Q: What does r2SCAN meta-GGA give for Pr7Pt3 (space group P63mc)?
A: The density of Pt d states at the Fermi level is 0.15 per eV per Pt atom.